{"compound": "zinc sulfide (ZnS)", "space_group": "F4̄3m", "system": "tensile axis ∥ [111], all other σ_ij = 0", "method": "r2SCAN", "remark": "on a coarse k-mesh that may miss the band edges", "E_g at σ_max(r2SCAN) [eV]": 1.71}
{"compound": "zinc oxide (ZnO)", "space_group": "P6₃mc", "system": "WZ phase, relaxed [0001] tensile test, constant P = −2 GPa, σ and ε referenced to the hydrostatic state", "method": "HSE06 on r2SCAN geometries", "remark": "on a coarse k-mesh that may miss the band edges", "E_g at σ_max(r2SCAN) [eV]": 1.74}